Simulation summary

| crystal | space group | case | method | remark | result |
|---|---|---|---|---|---|
| Ni4GaSi7 | I4_1/a, no. 88 | - | r²SCAN | - | net magnetization 0.0 μB per atom |
| NaPd3Ge2 | Imma, no. 74 | (121) facet | r²SCAN | - | WF 4.3 eV |
| Ba2Mg8Mn3Rh6Pd6 | R-3m, no. 166 | - | r2SCAN+rVV10 | - | calculated density 6.95 g/cm³; cohesive energy (E_coh) 4.16 eV per atom; electronic density of states at the Fermi level N(E_F) 0.357 per eV per atom |
| Ca2OSe | Pmmm, no. 47 | - | r²SCAN | - | calculated density 3.55 g/cm³; signed distance to the hull of all other phases (positive above) 63 meV atom⁻¹; cohesive energy (E_coh) 5.09 eV per atom |
| ScMgSbTe | P4/mmm, no. 123 | - | r²SCAN | - | net magnetization 0.0 μB per atom |
| ScP2O2N3 | P21/c | ion: Cu, by: interstitial, directions: 1 | a search for hops corrected in HSE06 (with a learned potential, which alone relaxed some or all structures) | - | HSE06 migration barrier of interstitial Cu along the lowest-energy path 3.07 eV |
| Mn4MoN5 | R3m, no. 160 | - | r²SCAN | - | E_f -0.6 eV per atom |
| Nd2GeO4 | C2/m, no. 12 | - | r²SCAN | - | calculated density 6.14 g/cm³; signed distance to the hull of all other phases (positive above) 74 meV atom⁻¹ |
| TiO2 | I4/mmm, no. 139 | (110) facet, slab: large | the study of adsorption in HSE06+D4 (starting from r2SCAN's structures) | - | OH adsorption energy (HSE06+D4) 2.25 eV |
| Cu5Mo4O12 | C2/m, no. 12 | - | r²SCAN | - | compression modulus 130 GPa |
| BaAg2GeS4 | I-42m, no. 121 | - | HSE06 | - | net magnetization 0.0 μB per atom |
| Sb16Te3 | R-3m, no. 166 | - | r2SCAN+D4 | - | calculated VBM–CBM gap 0.0 eV |
| Na2AgSb | Cmcm | - | HSE06 with spin-orbit coupling | - | offset of the lowest direct bandgap above the fundamental bandgap (HSE06 hybrid functional with spin–orbit interaction) 0.11 eV; E_g(HSE06) − E_g(HSE06+SOC) 0.06 eV |
| CuAg14Sn | Pmmm | - | r²SCAN | - | calculated density 10.10 g/cm³; signed distance to the hull of all other phases (positive above) 40 meV atom⁻¹; cohesive energy (E_coh) 2.91 eV per atom; electronic density of states at the Fermi level N(E_F) 0.28 per eV per atom |
| CsNi12CuZn9Sb2 | P4/mmm, no. 123 | - | r²SCAN | - | net magnetization 0.0 μB per atom |
| ScZr4Ir2Cu3Sn5 | C2, no. 5 | - | HSE06 | - | calculated direct gap E_g^dir 0.65 eV; calculated E_g (with SOC) 0.28 eV |
| NaSn6Ge24WTe32 | R3m, no. 160 | - | r2SCAN+rVV10 | - | calculated density 6.21 g/cm³; signed distance to the hull of all other phases (positive above) 70 meV atom⁻¹; cohesive energy (E_coh) 3.32 eV per atom |
| RaCd26S27 | Fm-3m | - | r2SCANh | - | net magnetization 0.0 μB per atom |
| kesterite-type Cu2ZnSiTe4 | - | hydrogen interstitial | the study of a defect in HSE06 (with r2SCAN's lattice and size correction) | - | HSE06 donor ionization energy 0.97 eV; HSE06 acceptor ionisation energy of the defect, measured from the top of the valence band 0.45 eV; distance of the deepest charge transition level from the closer band edge, calculated with HSE06 0.45 eV; HSE06 ΔE_form(H_i, q = +1) at the top of the valence band with the chemical potential taken from H2 gas 1.50 eV |
| ordered Mg0.25Zn0.75O | P-43m, no. 215 | - | r²SCAN | - | E_f -1.9 eV per atom |
| NaLiTi7C6N2 | P3m1 | no spin | r²SCAN | - | calculated VBM–CBM gap 0.0 eV |
| CsPtIr2Te6 | P-31m | - | r2SCAN+rVV10 | - | compression modulus 25 GPa |
| Zr3SiC2 | P6_3/mmc, no. 194 | - | r2SCAN, with faces that a learned potential relaxed and DFT didn't | - | nanoparticle formation energy ΔE_f at a size of 5 nm, using slab models relaxed only with a machine-learned interatomic potential -0.622 eV per atom |
| LaPaNi2Si2 | P-3m1, no. 164 | - | r²SCAN | - | average energy of a set of vacancies 2.33 eV |
| Sc2ZrRe3Os2 | R-3m, no. 166 | (01-11) facet | r²SCAN | - | specific surface energy 2.8 J/m2 |
| Na2Lu4Si9ON16 | Cm, no. 8 | - | r²SCAN | - | E_f -1.5 eV per atom |
| Mg2FeRu(P2O7)2 | P-1, no. 2 | - | r2SCAN+rVV10 | the magnetic order is undecided | net magnetization 0.0 μB per atom |
| downeyite (SeO2) | - | - | r²SCAN | - | electronic contribution to the dielectric constant from r2SCAN 3.75 |
| famatinite (Cu3SbS4) | - | (112) facet | r²SCAN | - | specific surface energy 0.3 J/m2 |
| ZnGa2SnN4 | I-42m, no. 121 | - | HSE06 | - | calculated VBM–CBM gap 1.9 eV |
| CsAgHfTe3 | Cmcm, no. 63 | - | r2SCAN+rVV10 | - | E_f -0.9 eV per atom |
| Rh2AlGe2 | P-3m1, no. 164 | - | r²SCAN | - | elastic shear modulus 52.6 GPa; Young's modulus 142 GPa |